DFT results

1. MgAg4Sb2 (R-3m): r2SCAN meta-GGA ε″ (interband, 3 eV) 19, ε″ (interband, 5 eV) 4.8
2. Au3Zn4 (R-3m, No. 166): r2SCAN meta-GGA ε″ (interband, 0.5 eV) 68, ε″ (interband, 0.75 eV) 70, ε″ (interband, 1 eV) 49, ε″ (interband, 1.25 eV) 38, ε″ (interband, 1.5 eV) 24, ε″ (interband, 2 eV) 10
3. In5MgSc6 (Immm, No. 71): r2SCAN meta-GGA ε″ (interband, 0.5 eV) 17, ε″ (interband, 0.75 eV) 20, ε″ (interband, 1 eV) 30, ε″ (interband, 1.25 eV) 40, ε″ (interband, 1.5 eV) 31, ε″ (interband, 2 eV) 22
4. Cu5Pt6Si (Cmmm, No. 65): r2SCAN meta-GGA ε″ (interband, 0.5 eV) 48, ε″ (interband, 0.75 eV) 35, ε″ (interband, 1 eV) 26, ε″ (interband, 1.25 eV) 22, ε″ (interband, 1.5 eV) 21, ε″ (interband, 2 eV) 19
5. MoRhIr6 (P-6m2): r2SCAN meta-GGA ε″ (interband, 0.5 eV) 160, ε″ (interband, 0.75 eV) 87, ε″ (interband, 1 eV) 64, ε″ (interband, 1.25 eV) 44, ε″ (interband, 1.5 eV) 36, ε″ (interband, 2 eV) 37
6. CaIrMg (P-62m, No. 189): r2SCAN meta-GGA ε″ (interband, 3 eV) 13, ε″ (interband, 5 eV) 2.7
7. Ca3Sn3Zn2 (Cmcm, No. 63): r2SCAN meta-GGA ε″ (interband, 3 eV) 16, ε″ (interband, 5 eV) 5.3
8. BaYPt2 (P4/mmm): r2SCAN meta-GGA ε″ (interband, 0.5 eV) 14, ε″ (interband, 0.75 eV) 11, ε″ (interband, 1 eV) 6.8, ε″ (interband, 1.25 eV) 7.2, ε″ (interband, 1.5 eV) 16, ε″ (interband, 2 eV) 18
9. IrNiScZn (Pmmm, No. 47): r2SCAN meta-GGA ε″ (interband, 3 eV) 13, ε″ (interband, 5 eV) 9.2
10. AlHf4Rh (I422, No. 97): r2SCAN meta-GGA ε″ (interband, 0.5 eV) 100, ε″ (interband, 0.75 eV) 87, ε″ (interband, 1 eV) 65, ε″ (interband, 1.25 eV) 47, ε″ (interband, 1.5 eV) 29, ε″ (interband, 2 eV) 16
11. CaPPd5 (P4/mmm, No. 123): r2SCAN meta-GGA ε″ (interband, 0.5 eV) 15, ε″ (interband, 0.75 eV) 15, ε″ (interband, 1 eV) 30, ε″ (interband, 1.25 eV) 34, ε″ (interband, 1.5 eV) 23, ε″ (interband, 2 eV) 23
12. Ge4In4Sr3 (Immm, No. 71): r2SCAN meta-GGA ε″ (interband, 0.5 eV) 44, ε″ (interband, 0.75 eV) 43, ε″ (interband, 1 eV) 39, ε″ (interband, 1.25 eV) 38, ε″ (interband, 1.5 eV) 34, ε″ (interband, 2 eV) 24
13. Pr3Ag4Sn4 (Immm): r2SCAN meta-GGA ε″ (interband, 3 eV) 19, ε″ (interband, 5 eV) 6.5
14. Ca3In7Ni2 (Cmmm, No. 65): r2SCAN meta-GGA ε″ (interband, 3 eV) 8.8, ε″ (interband, 5 eV) 5.7
15. GaLa4Se2Te (P2/m, No. 10): r²SCAN+rVV10 ε″ (interband, 0.5 eV) 25, ε″ (interband, 0.75 eV) 24, ε″ (interband, 1 eV) 19, ε″ (interband, 1.25 eV) 14, ε″ (interband, 1.5 eV) 9.4, ε″ (interband, 2 eV) 6.4
16. Ga3Ir (Imm2, No. 44): r2SCAN meta-GGA ε″ (interband, 3 eV) 17, ε″ (interband, 5 eV) 14
17. Ag2Mg6Pt (P-3m1, No. 164): r2SCAN meta-GGA ε″ (interband, 0.5 eV) 45, ε″ (interband, 0.75 eV) 36, ε″ (interband, 1 eV) 27, ε″ (interband, 1.25 eV) 24, ε″ (interband, 1.5 eV) 31, ε″ (interband, 2 eV) 16
18. InMg8Pd2 (C2/m, No. 12): r2SCAN meta-GGA ε″ (interband, 3 eV) 7.0, ε″ (interband, 5 eV) 2.6
19. Rh3W (Pmmn, No. 59): r2SCAN meta-GGA ε″ (interband, 3 eV) 34, ε″ (interband, 5 eV) 10
20. Al2BaPd (Cmcm, No. 63): r2SCAN meta-GGA ε″ (interband, 3 eV) 7.8, ε″ (interband, 5 eV) 5.1
21. As4LaScY2 (P2/m, No. 10): r²SCAN+rVV10 ε″ (interband, 0.5 eV) 1.2, ε″ (interband, 0.75 eV) 4.4, ε″ (interband, 1 eV) 9.6, ε″ (interband, 1.25 eV) 12, ε″ (interband, 1.5 eV) 13, ε″ (interband, 2 eV) 10
22. CrHfIr2 (P4/mmm, No. 123): r2SCAN meta-GGA ε″ (interband, 3 eV) 23, ε″ (interband, 5 eV) 14
23. Ca2RhZn (Amm2): r2SCAN meta-GGA ε″ (interband, 3 eV) 8.2, ε″ (interband, 5 eV) 2.9
24. Ba2MgFeO6 (Fm-3m): r²SCAN+U ε″ (interband, 0.5 eV) 7.1, ε″ (interband, 0.75 eV) 3.0, ε″ (interband, 1 eV) 0.88, ε″ (interband, 1.25 eV) 1.4, ε″ (interband, 1.5 eV) 0.20, ε″ (interband, 2 eV) 3.6